Relaxed structures from a DFT study of Sc on Si's site next to a vacancy of C in SiC (P63mc)

They can include metastable forms and reference structures, such as a clean host or a free molecule. Learned potentials proposed many of the starting structures, and made any amorphous part.

A periodic cell (C199ScSi199, charge +1), relaxed in HSE06:
399
Lattice="15.3638 0 0 -7.6819 13.3055 0 0 0 20.1123" pbc="T T T"
Si 3.073 0 -0.001
Si 6.144 0 0
Si 4.608 2.661 -0.001
Si 7.682 2.661 -0.001
Si 9.218 5.323 -0.002
Si -4.609 7.984 -0.001
Si -6.146 10.645 -0.001
Si -3.073 10.646 0
C -0.001 0.001 1.888
C 3.07 0.002 1.889
C 6.142 0 1.89
C 9.217 0.001 1.884
C 12.289 0.001 1.884
C 1.535 2.662 1.888
C 4.607 2.662 1.888
C 7.68 2.662 1.885
C 10.752 2.662 1.884
C 13.824 2.663 1.884
C -3.075 5.324 1.884
C -0.002 5.324 1.884
C 3.071 5.324 1.883
C 6.145 5.323 1.884
C 9.217 5.323 1.885
C -4.611 7.984 1.885
C -1.538 7.985 1.884
C 1.535 7.984 1.884
C 4.608 7.984 1.883
C 7.681 7.984 1.884
C -6.147 10.647 1.888
C -3.075 10.648 1.89
C -0.001 10.645 1.884
C 3.071 10.645 1.884
C 6.143 10.645 1.883
Si -0.005 1.777 2.505
Si 3.072 1.774 2.513
Si 6.145 1.775 2.513
Si 9.216 1.775 2.512
Si 12.287 1.775 2.509
Si -1.54 4.439 2.509
Si 1.535 4.44 2.506
Si 4.608 4.438 2.509
Si 7.681 4.436 2.512
Si 10.752 4.437 2.511
Si -3.074 7.098 2.512
Si -0.001 7.1 2.51
Si 3.071 7.099 2.51
Si 6.144 7.097 2.51
Si 9.217 7.097 2.512
Si -4.61 9.757 2.513
Si -1.536 9.758 2.511
Si 1.535 9.758 2.511
Si 4.607 9.757 2.51
Si 7.679 9.757 2.509
Si -6.146 12.42 2.513
Si -3.078 12.421 2.518
Si -0.001 12.418 2.511
Si 3.069 12.418 2.51
Si 6.141 12.418 2.506
C -0.007 1.778 4.403
C 3.068 1.775 4.417
C 6.144 1.775 4.405
C 9.215 1.774 4.405
C 12.286 1.775 4.403
C -1.54 4.439 4.403
C 1.534 4.442 4.403
C 4.607 4.439 4.401
C 7.68 4.436 4.405
C 10.752 4.437 4.405
C -3.075 7.099 4.405
C -0.002 7.1 4.403
C 3.071 7.098 4.404
C 6.143 7.098 4.403
C 9.217 7.098 4.405
C -4.611 9.759 4.405
C -1.537 9.759 4.402
C 1.535 9.758 4.404
C 4.607 9.758 4.404
C 7.677 9.757 4.401
C -6.149 12.422 4.417
C -3.082 12.424 4.425
C -0.002 12.418 4.402
C 3.069 12.418 4.403
C 6.138 12.418 4.403
Si 3.064 0.005 5.037
Si 6.15 0.001 5.025
Si 9.215 0 5.024
Si 12.282 0.001 5.019
Si 15.352 0.001 4.998
Si 1.529 2.671 4.998
Si 4.613 2.669 5.019
Si 7.68 2.663 5.027
Si 10.749 2.664 5.023
Si 13.816 2.668 5.016
Si -0.006 5.33 5.019
Si 3.074 5.327 5.02
Si 6.146 5.325 5.023
Si 9.216 5.324 5.025
Si 12.286 5.326 5.023
Si -1.538 7.986 5.024
Si 1.535 7.986 5.024
Si 4.608 7.984 5.023
Si 7.68 7.982 5.023
Si 10.753 7.984 5.027
Si -3.072 10.64 5.025
Si -0.001 10.645 5.025
Si 3.07 10.644 5.024
Si 6.142 10.641 5.02
Si 9.213 10.637 5.019
C 9.217 -0.001 6.91
C 12.282 0 6.908
C 15.336 0.001 6.911
C 1.522 2.684 6.911
C 4.61 2.673 6.9
C 7.679 2.661 6.914
C 10.75 2.662 6.911
C 13.817 2.667 6.908
C -3.076 5.326 6.911
C -0.004 5.33 6.908
C 3.07 5.324 6.911
C 6.145 5.326 6.909
C 9.216 5.324 6.913
C -4.61 7.986 6.914
C -1.536 7.985 6.91
C 1.536 7.984 6.912
C 4.608 7.984 6.911
C 7.679 7.982 6.909
C -3.066 10.641 6.902
C 0.001 10.644 6.912
C 3.072 10.644 6.912
C 6.143 10.646 6.911
C 9.208 10.638 6.9
C -1.53 13.301 6.902
C 3.058 0.008 7.004
Si 1.484 0.917 7.406
Si 7.686 0.886 7.547
Si 10.746 0.889 7.538
Si 13.798 0.898 7.525
Si -0.024 3.569 7.525
Si 3.083 3.554 7.525
Si 6.15 3.556 7.544
Si 9.214 3.55 7.542
Si 12.278 3.556 7.538
Si -1.542 6.216 7.538
Si 1.535 6.214 7.537
Si 4.612 6.211 7.537
Si 7.681 6.21 7.541
Si 10.751 6.212 7.542
Si -3.07 8.868 7.547
Si 0 8.871 7.542
Si 3.072 8.871 7.54
Si 6.145 8.867 7.537
Si 9.213 8.863 7.544
Si -1.535 11.531 7.544
Si 1.535 11.531 7.542
Si 4.605 11.53 7.537
Si 7.682 11.519 7.525
Si 4.66 0.916 7.555
Si -4.609 11.474 7.555
C 7.712 0.884 9.437
C 10.761 0.89 9.431
C 13.811 0.906 9.418
C 4.749 0.96 9.388
C 3.074 3.516 9.421
C -0.025 3.553 9.418
C 6.16 3.574 9.435
C 9.219 3.55 9.433
C 12.284 3.553 9.431
C -1.536 6.202 9.431
C 1.537 6.204 9.432
C 4.61 6.204 9.431
C 7.682 6.209 9.433
C 10.754 6.207 9.433
C -3.055 8.846 9.437
C 9.203 8.845 9.435
C 0.005 8.866 9.433
C 3.075 8.869 9.433
C 6.15 8.872 9.431
C -4.603 11.374 9.388
C -1.53 11.528 9.433
C 1.543 11.529 9.433
C 4.614 11.534 9.432
C 7.71 11.547 9.421
Sc 2.89 0.106 9.893
Si 6.166 0.001 10.056
Si 4.654 2.661 10.062
Si 7.687 2.659 10.056
Si 10.749 2.663 10.057
Si 13.802 2.676 10.064
Si 1.5 2.781 10.076
Si -0.006 5.343 10.059
Si 3.072 5.331 10.062
Si 6.155 5.329 10.06
Si 9.218 5.322 10.056
Si 12.286 5.326 10.057
Si -4.604 7.98 10.056
Si -1.529 7.977 10.059
Si 1.538 7.986 10.056
Si 4.606 7.985 10.058
Si 7.681 7.971 10.06
Si -6.123 10.606 10.062
Si -3.064 10.627 10.056
Si 0.003 10.643 10.056
Si 3.072 10.642 10.056
Si 6.137 10.64 10.061
Si 1.546 13.303 10.059
Si 4.589 13.3 10.059
Si 7.561 13.277 10.075
C 0.02 0.011 11.927
C 12.295 0.001 11.939
C 1.537 2.639 11.927
C -1.539 2.663 11.94
C 4.614 2.662 11.945
C 7.684 2.661 11.942
C 10.755 2.661 11.941
C -3.072 5.322 11.941
C 0.002 5.318 11.939
C 3.076 5.316 11.939
C 6.147 5.324 11.944
C 9.219 5.322 11.941
C -4.608 7.982 11.942
C -1.531 7.979 11.943
C 1.54 7.98 11.941
C 4.612 7.982 11.941
C 7.681 7.981 11.944
C -6.144 10.64 11.945
C -3.067 10.64 11.943
C 0.004 10.642 11.942
C 3.077 10.643 11.941
C 6.152 10.645 11.939
C -1.53 13.303 11.943
C 1.543 13.303 11.943
C 3.074 -0.001 12.038
Si -0.009 1.779 12.578
Si 3.093 1.753 12.589
Si 6.151 1.768 12.574
Si 9.218 1.772 12.572
Si 12.286 1.776 12.575
Si -1.541 4.439 12.575
Si 1.539 4.445 12.572
Si 4.618 4.432 12.576
Si 7.684 4.434 12.573
Si 10.754 4.436 12.572
Si -3.071 7.098 12.572
Si 0.002 7.099 12.575
Si 3.075 7.097 12.573
Si 6.148 7.095 12.576
Si 9.221 7.095 12.573
Si -4.601 9.756 12.574
Si -1.534 9.757 12.573
Si 1.538 9.757 12.572
Si 4.61 9.755 12.573
Si 7.689 9.752 12.576
Si -6.117 12.412 12.589
Si -3.076 12.42 12.57
Si 0.001 12.417 12.573
Si 3.072 12.416 12.575
Si 6.139 12.412 12.572
C 0.002 1.773 14.46
C 3.074 1.787 14.477
C 6.146 1.772 14.466
C 9.22 1.773 14.463
C 12.292 1.774 14.462
C -1.536 4.434 14.462
C 1.537 4.431 14.457
C 4.612 4.436 14.464
C 7.683 4.434 14.463
C 10.756 4.435 14.462
C -3.071 7.096 14.463
C 0.002 7.094 14.463
C 3.075 7.094 14.461
C 6.147 7.096 14.465
C 9.22 7.096 14.463
C -4.607 9.758 14.466
C -1.532 9.754 14.464
C 1.54 9.756 14.462
C 4.612 9.757 14.461
C 7.683 9.755 14.464
C -6.156 12.411 14.477
C -3.061 12.412 14.471
C 0.005 12.417 14.464
C 3.076 12.418 14.463
C 6.15 12.42 14.457
Si 9.219 -0.001 15.085
Si 12.291 0.001 15.084
Si -1.537 2.661 15.086
Si 1.54 2.66 15.092
Si 4.613 2.663 15.091
Si 7.682 2.66 15.086
Si 10.753 2.662 15.085
Si -3.074 5.323 15.085
Si -0.001 5.322 15.084
Si 3.077 5.321 15.084
Si 6.149 5.322 15.086
Si 9.219 5.322 15.085
Si -4.608 7.984 15.086
Si -1.535 7.983 15.085
Si 1.538 7.983 15.085
Si 4.612 7.982 15.085
Si 7.684 7.981 15.086
Si -3.068 10.644 15.088
Si 0.002 10.644 15.085
Si 3.074 10.643 15.085
Si 6.149 10.641 15.084
Si 9.219 10.64 15.091
Si -7.679 13.303 15.092
Si -4.604 13.303 15.077
Si -1.534 13.302 15.088
C -0.001 0.002 16.974
C 3.074 0 16.969
C 6.148 0 16.974
C 9.219 0 16.971
C 12.293 0 16.969
C -1.536 2.661 16.97
C 1.535 2.662 16.974
C 4.611 2.662 16.975
C 7.683 2.661 16.972
C 10.755 2.661 16.97
C -3.072 5.322 16.97
C 0.001 5.321 16.969
C 3.072 5.321 16.968
C 6.146 5.322 16.971
C 9.219 5.322 16.97
C -4.608 7.983 16.972
C -1.536 7.983 16.971
C 1.537 7.983 16.969
C 4.609 7.983 16.969
C 7.683 7.983 16.971
C -6.145 10.642 16.975
C -3.072 10.642 16.974
C 0.001 10.644 16.971
C 3.074 10.644 16.969
C 6.147 10.646 16.968
Si 1.539 0.886 17.599
Si 4.61 0.886 17.599
Si 7.682 0.887 17.601
Si 10.755 0.887 17.598
Si 13.827 0.887 17.6
Si 0 3.548 17.6
Si 3.074 3.547 17.6
Si 6.147 3.548 17.601
Si 9.218 3.548 17.599
Si 12.29 3.549 17.598
Si -1.536 6.209 17.598
Si 1.537 6.209 17.597
Si 4.61 6.209 17.597
Si 7.683 6.209 17.599
Si 10.755 6.209 17.599
Si -3.072 8.87 17.601
Si 0 8.87 17.598
Si 3.073 8.87 17.598
Si 6.146 8.87 17.597
Si 9.219 8.869 17.601
Si -4.607 11.532 17.599
Si -1.536 11.531 17.6
Si 1.537 11.531 17.598
Si 4.609 11.531 17.597
Si 7.683 11.531 17.6
C 1.536 0.887 19.492
C 4.608 0.887 19.493
C 7.681 0.887 19.493
C 10.754 0.888 19.489
C 13.827 0.888 19.492
C -0.001 3.549 19.492
C 3.072 3.549 19.492
C 6.145 3.548 19.493
C 9.218 3.549 19.49
C 12.29 3.549 19.49
C -1.537 6.209 19.489
C 1.536 6.21 19.489
C 4.608 6.209 19.489
C 7.682 6.21 19.49
C 10.754 6.21 19.49
C -3.073 8.871 19.493
C 0 8.87 19.49
C 3.072 8.871 19.489
C 6.145 8.871 19.489
C 9.218 8.871 19.493
C -4.609 11.532 19.493
C -1.537 11.532 19.493
C 1.536 11.532 19.49
C 4.609 11.532 19.489
C 7.681 11.532 19.492
Si -0.001 0 20.11
Si 9.218 0 20.11
Si 12.289 0 20.109
Si -1.538 2.662 20.109
Si 1.536 2.662 20.11
Si 10.753 2.662 20.109
Si -3.074 5.323 20.109
Si -0.001 5.324 20.109
Si 3.072 5.324 20.109
Si 6.145 5.323 20.11
Si -1.537 7.984 20.11
Si 1.536 7.984 20.109
Si 4.608 7.984 20.109
Si 7.681 7.983 20.11
Si 0 10.645 20.11
Si 3.072 10.645 20.109
Si 6.144 10.645 20.109

A periodic cell (C199ScSi199, net moment 1 μB), relaxed in HSE06:
399
Lattice="15.3638 0 0 -7.6819 13.3055 0 0 0 20.1123" pbc="T T T"
Si 0 0 -0.002
Si 12.289 0.001 -0.002
Si -1.539 2.663 -0.001
Si 1.537 2.661 -0.002
Si 7.682 2.661 -0.002
Si 10.753 2.662 -0.001
Si -3.074 5.323 -0.001
Si -0.001 5.324 -0.002
Si 6.146 5.323 -0.002
Si 9.218 5.323 -0.001
Si -4.609 7.983 -0.002
Si 1.536 7.984 -0.002
Si 4.609 7.984 -0.001
Si 7.682 7.983 -0.002
Si 3.073 10.645 -0.002
C 0.001 -0.001 1.885
C 3.075 -0.001 1.883
C 6.148 -0.001 1.882
C 9.22 0 1.883
C 12.291 0 1.884
C -1.538 2.662 1.884
C 1.537 2.661 1.885
C 4.61 2.661 1.885
C 7.683 2.661 1.884
C 10.754 2.662 1.885
C -3.073 5.323 1.885
C 0 5.323 1.884
C 3.074 5.323 1.883
C 6.147 5.322 1.884
C 9.218 5.322 1.885
C -4.608 7.983 1.884
C -1.535 7.982 1.883
C 1.538 7.983 1.885
C 4.61 7.983 1.886
C 7.682 7.983 1.884
C -6.145 10.644 1.885
C -3.071 10.643 1.882
C 0.003 10.643 1.881
C 3.074 10.644 1.885
C 6.145 10.643 1.883
Si -0.002 1.775 2.506
Si 3.075 1.772 2.51
Si 6.148 1.773 2.511
Si 9.218 1.773 2.513
Si 12.29 1.774 2.512
Si -1.537 4.437 2.512
Si 1.537 4.438 2.508
Si 4.61 4.436 2.51
Si 7.683 4.435 2.513
Si 10.754 4.436 2.514
Si -3.072 7.097 2.513
Si 0.001 7.096 2.512
Si 3.074 7.096 2.514
Si 6.146 7.096 2.513
Si 9.219 7.096 2.513
Si -4.607 9.756 2.511
Si -1.533 9.756 2.509
Si 1.538 9.756 2.513
Si 4.61 9.757 2.514
Si 7.682 9.756 2.51
Si -6.143 12.418 2.51
Si -3.069 12.417 2.508
Si 0.004 12.416 2.509
Si 3.073 12.418 2.512
Si 6.144 12.417 2.508
C -0.003 1.776 4.398
C 3.074 1.771 4.406
C 6.148 1.772 4.401
C 9.219 1.773 4.405
C 12.29 1.774 4.404
C -1.537 4.437 4.404
C 1.538 4.439 4.399
C 4.61 4.437 4.4
C 7.683 4.434 4.406
C 10.755 4.435 4.406
C -3.071 7.097 4.405
C 0.003 7.095 4.404
C 3.076 7.094 4.408
C 6.147 7.096 4.404
C 9.22 7.096 4.406
C -4.606 9.757 4.401
C -1.529 9.753 4.398
C 1.542 9.755 4.405
C 4.613 9.756 4.408
C 7.681 9.756 4.4
C -6.142 12.419 4.406
C -3.065 12.414 4.399
C 0.008 12.414 4.398
C 3.076 12.417 4.404
C 6.143 12.416 4.399
Si 12.291 0 5.023
Si 15.36 0 5.004
Si 1.535 2.665 5.004
Si 4.613 2.664 5.018
Si 7.682 2.66 5.028
Si 10.753 2.661 5.026
Si 13.824 2.663 5.021
Si -3.074 5.324 5.026
Si 0.001 5.323 5.023
Si 3.076 5.32 5.026
Si 6.147 5.322 5.025
Si 9.218 5.323 5.028
Si -4.608 7.984 5.028
Si -1.533 7.982 5.025
Si 1.54 7.981 5.027
Si 4.612 7.982 5.028
Si 7.683 7.983 5.025
Si -3.063 10.638 5.017
Si 0.005 10.641 5.024
Si 3.076 10.643 5.027
Si 6.149 10.644 5.026
Si 9.217 10.64 5.018
Si -4.598 13.299 5.022
Si -1.526 13.301 5.017
Si 1.539 13.303 5.025
C 12.293 0.001 6.911
C 15.348 0.001 6.893
C 1.528 2.674 6.892
C 4.611 2.669 6.896
C 7.681 2.659 6.914
C 10.753 2.661 6.913
C 13.823 2.664 6.909
C -3.074 5.324 6.913
C 0.001 5.32 6.911
C 3.073 5.313 6.918
C 6.146 5.323 6.911
C 9.218 5.323 6.914
C -4.608 7.985 6.914
C -1.53 7.978 6.911
C 1.541 7.978 6.914
C 4.613 7.981 6.916
C 7.682 7.983 6.911
C -3.054 10.632 6.894
C 0.009 10.639 6.91
C 3.08 10.643 6.914
C 6.153 10.649 6.918
C 9.212 10.64 6.896
C -4.58 13.289 6.928
C -1.516 13.295 6.894
C 1.544 13.303 6.911
Si 1.532 0.89 7.426
Si 4.663 0.903 7.535
Si 7.691 0.883 7.545
Si 10.756 0.887 7.541
Si 13.821 0.894 7.533
Si 3.072 3.533 7.535
Si 9.215 3.549 7.543
Si -0.009 3.55 7.533
Si 6.146 3.551 7.544
Si 12.284 3.552 7.541
Si -1.536 6.208 7.541
Si 1.538 6.205 7.542
Si 4.61 6.204 7.542
Si 7.681 6.21 7.543
Si 10.753 6.212 7.543
Si -3.064 8.865 7.545
Si 0.005 8.867 7.542
Si 3.076 8.868 7.542
Si 6.15 8.872 7.542
Si 9.216 8.869 7.544
Si -4.596 11.477 7.535
Si -1.529 11.527 7.538
Si 1.542 11.529 7.542
Si 4.614 11.533 7.542
Si 7.695 11.54 7.535
C 7.712 0.882 9.435
C 10.764 0.89 9.434
C 13.817 0.912 9.428
C 4.749 0.957 9.371
C -0.027 3.545 9.428
C 3.041 3.476 9.434
C 6.152 3.572 9.435
C 9.215 3.551 9.434
C 12.277 3.556 9.434
C -1.535 6.2 9.434
C 1.535 6.198 9.435
C 4.601 6.196 9.436
C 7.678 6.212 9.434
C 10.751 6.211 9.434
C -3.054 8.847 9.435
C 0.007 8.863 9.433
C 3.076 8.869 9.434
C 6.153 8.885 9.436
C 9.201 8.853 9.435
C -4.6 11.375 9.371
C -1.526 11.526 9.427
C 1.546 11.529 9.433
C 4.619 11.538 9.435
C 7.729 11.595 9.434
Sc 2.848 0.13 9.817
Si 6.156 0.002 10.046
Si -3.069 10.634 10.046
Si 12.285 0.002 10.062
Si 15.308 0.063 10.118
Si 4.639 2.65 10.056
Si 1.454 2.678 10.117
Si 7.68 2.658 10.053
Si 10.746 2.664 10.057
Si 13.799 2.678 10.064
Si -0.004 5.327 10.062
Si 3.058 5.301 10.064
Si 6.15 5.327 10.06
Si 9.215 5.324 10.056
Si 12.284 5.328 10.057
Si -4.607 7.987 10.053
Si -1.529 7.975 10.057
Si 1.54 7.98 10.057
Si 4.608 7.984 10.058
Si 7.68 7.978 10.06
Si -6.121 10.624 10.056
Si 0.004 10.642 10.053
Si 3.078 10.644 10.057
Si 6.157 10.668 10.064
Si 1.547 13.304 10.057
C 6.143 0 11.936
C 9.218 -0.001 11.943
C 12.288 0.003 11.945
C 4.605 2.661 11.944
C 7.678 2.662 11.941
C 10.749 2.663 11.943
C 13.819 2.666 11.948
C -0.004 5.323 11.945
C 3.069 5.316 11.945
C 6.143 5.325 11.945
C 9.215 5.324 11.942
C 12.287 5.326 11.943
C -4.611 7.987 11.941
C -1.536 7.984 11.943
C 1.537 7.981 11.942
C 4.61 7.983 11.942
C 7.679 7.985 11.945
C -6.148 10.648 11.944
C -3.074 10.647 11.936
C 0.001 10.644 11.939
C 3.075 10.645 11.942
C 6.149 10.651 11.945
C 3.05 0.013 12.013
C 15.351 0.012 11.979
C 1.52 2.667 11.978
Si -0.015 1.783 12.604
Si 3.072 1.758 12.586
Si 6.14 1.77 12.569
Si 9.212 1.774 12.57
Si 12.282 1.778 12.577
Si -1.544 4.442 12.577
Si 1.531 4.447 12.588
Si 4.61 4.43 12.574
Si 7.679 4.435 12.571
Si 10.75 4.438 12.571
Si -3.076 7.102 12.57
Si -0.003 7.101 12.574
Si 3.073 7.096 12.571
Si 6.146 7.096 12.575
Si 9.217 7.099 12.571
Si -4.608 9.764 12.569
Si -1.542 9.764 12.567
Si 1.535 9.758 12.57
Si 4.61 9.758 12.571
Si 7.687 9.76 12.574
Si -6.132 12.427 12.586
Si -3.099 12.434 12.551
Si -0.008 12.42 12.567
Si 3.068 12.419 12.574
Si 6.133 12.418 12.588
C -0.006 1.778 14.483
C 3.069 1.789 14.481
C 6.142 1.775 14.463
C 9.215 1.775 14.462
C 12.287 1.776 14.467
C -1.54 4.438 14.467
C 1.532 4.442 14.474
C 4.608 4.438 14.465
C 7.68 4.436 14.463
C 10.752 4.437 14.463
C -3.075 7.099 14.462
C -0.002 7.098 14.464
C 3.072 7.097 14.462
C 6.144 7.097 14.465
C 9.217 7.098 14.463
C -4.611 9.761 14.463
C -1.538 9.759 14.461
C 1.536 9.758 14.461
C 4.609 9.758 14.462
C 7.679 9.757 14.465
C -6.161 12.415 14.481
C -3.07 12.417 14.462
C -0.002 12.419 14.461
C 3.07 12.419 14.464
C 6.138 12.419 14.474
Si 3.071 0.001 15.075
Si 9.214 0 15.082
Si 12.285 0.002 15.09
Si 1.536 2.666 15.096
Si 4.607 2.664 15.089
Si 7.677 2.661 15.083
Si 10.749 2.663 15.085
Si 13.821 2.665 15.094
Si -0.004 5.327 15.09
Si 3.073 5.325 15.088
Si 6.144 5.323 15.085
Si 9.215 5.324 15.083
Si 12.287 5.326 15.085
Si -4.611 7.988 15.083
Si -1.539 7.987 15.083
Si 1.535 7.985 15.083
Si 4.609 7.984 15.084
Si 7.681 7.984 15.085
Si -0.002 10.646 15.081
Si 3.071 10.645 15.083
Si 6.144 10.643 15.088
Si 9.215 10.645 15.089
Si -3.073 10.65 15.081
Si -1.542 13.303 15.081
Si 7.677 13.303 15.096
C 3.071 0.001 16.969
C 6.145 0.001 16.97
C 9.217 0.001 16.969
C 12.288 0.002 16.974
C 15.36 0.002 16.979
C 1.533 2.664 16.979
C 4.61 2.663 16.975
C 7.681 2.662 16.97
C 10.752 2.663 16.971
C 13.823 2.664 16.977
C -0.003 5.324 16.974
C 3.072 5.324 16.973
C 6.145 5.323 16.971
C 9.217 5.323 16.97
C 12.289 5.324 16.971
C -4.611 7.984 16.97
C -1.538 7.985 16.969
C 1.536 7.984 16.969
C 4.608 7.984 16.97
C 7.681 7.984 16.971
C -3.074 10.645 16.97
C -0.001 10.645 16.968
C 3.072 10.645 16.969
C 6.144 10.645 16.973
C 9.217 10.643 16.975
Si 1.537 0.887 17.6
Si 4.608 0.887 17.597
Si 7.68 0.888 17.597
Si 10.751 0.889 17.599
Si 13.825 0.889 17.603
Si 3.073 3.549 17.601
Si 6.145 3.549 17.6
Si 9.216 3.549 17.598
Si -0.003 3.55 17.603
Si 12.287 3.551 17.601
Si -1.539 6.212 17.599
Si 1.535 6.211 17.599
Si 4.609 6.21 17.599
Si 7.681 6.21 17.598
Si 10.753 6.211 17.598
Si -3.074 8.872 17.597
Si -0.001 8.871 17.597
Si 3.072 8.871 17.598
Si 6.145 8.87 17.599
Si 9.218 8.871 17.6
Si -4.61 11.533 17.597
Si -1.538 11.532 17.596
Si 1.535 11.532 17.597
Si 4.608 11.532 17.599
Si 7.681 11.531 17.601
C 1.536 0.887 19.492
C 4.609 0.887 19.49
C 7.682 0.888 19.489
C 10.754 0.888 19.49
C 13.826 0.888 19.494
C -0.002 3.549 19.494
C 3.073 3.549 19.492
C 6.146 3.549 19.492
C 9.218 3.549 19.49
C 12.289 3.55 19.492
C -1.538 6.21 19.49
C 1.536 6.21 19.49
C 4.609 6.21 19.491
C 7.682 6.209 19.49
C 10.754 6.21 19.49
C -3.073 8.87 19.489
C 0 8.87 19.489
C 3.073 8.871 19.49
C 6.145 8.87 19.491
C 9.218 8.87 19.492
C -4.609 11.531 19.49
C -1.536 11.531 19.489
C 1.537 11.532 19.489
C 4.609 11.532 19.49
C 7.681 11.531 19.492
Si 3.074 0 20.109
Si 6.146 0 20.108
Si 9.218 0.001 20.11
Si 4.61 2.661 20.11
Si 3.073 5.323 20.11
Si -1.537 7.983 20.11
Si -6.145 10.644 20.11
Si -3.072 10.644 20.108
Si 0.001 10.644 20.108
Si 6.145 10.644 20.11
